The reaction O-H* + butanal → O-(butanal·H)* on amorphous SiO₂ film surface with an areal OH density of 4.1/nm² (1.45 nm² supercell, gas pressure 10 Pa) was studied in transition-state theory on optB88-vdW//r²SCAN+rVV10 (remark: r2SCAN+rVV10 missed its lab check on sticking probabilities; one patch of a glass that a learned potential made; the product can fall back, so it assumes a further step that takes 1 s; the slab has a lower form), where its log10 of the net rate per site in s⁻¹ at 150 °C, ignoring competing reactions equals -8.0, its log10 of the net rate per site in s⁻¹ at 250 °C, ignoring competing reactions equals -8.1, its log10 of the net rate per site in s⁻¹ at 350 °C, ignoring competing reactions equals -9.1 and its log10 of the net rate per site in s⁻¹ at 450 °C, ignoring competing reactions equals -9.8.